MS1 gives Sr2LuWO6 (strontium lutetium tungsten oxide) [C2/m, monoclinic] (+6.75% [100]/[010] shear strain) a computed energy gap of 0.00 eV. HSE06 predicts that InCaGeH [P3m1, trigonal] has a computed energy gap of 0.86 eV. HSE06 predicts that the Ta-Nb-Co compound Ta2Nb2Co [I4/mmm, tetragonal] has a computed energy gap of 0.00 eV. HSE06 predicts that ordered W0.5Mo0.5Te1.25Se0.75 [Pm, monoclinic] has a computed energy gap of 1.13 eV. N12-SX predicts that YTlSTe [R3m] has a computed energy gap of 1.96 eV. HSE06 gives Ca2BrF3 [Pn-3m] a computed energy gap of 6.87 eV. r2SCANh predicts that CdZn5S3Se3 [P3m1] has a computed energy gap of 2.36 eV. HISS predicts that EuCa2Zn2 [Cmmm] has a computed energy gap of 0.00 eV. GW (G0W0 from HSE06) predicts that InAlB2P4 [Pmm2] has a computed energy gap of 1.20 eV. r2SCAN+D4 gives K4H2ClBr [P2/m] (+3% biaxial strain in the (001) plane, other dimensions held) a computed energy gap of 4.00 eV. revM11 gives C40 CrSi2 [P6222] a computed energy gap of 6.10 eV. As measured, it has a band gap of 0.35 eV (C40, single crystal). B3LYP gives ordered Zn0.25Hg0.75S [R3m, rhombohedral] a computed energy gap of 1.06 eV. LDA predicts that Rb4AuI3 (rubidium gold iodide) [Cmmm, orthorhombic] (at a pressure of 6 GPa) has a computed energy gap of 3.09 eV. HSE06 predicts that ZrNb [P4/nmm] has a computed energy gap of 0.00 eV. PBEsol predicts that ordered AlP0.5As0.5 [R-3m, rhombohedral] ((0001) in-plane biaxial strain of +2.4%, no out-of-plane cell relaxation) has a computed energy gap of 0.00 eV. PBEsol predicts that NaMgAs [F-43m] has a computed energy gap of 0.91 eV.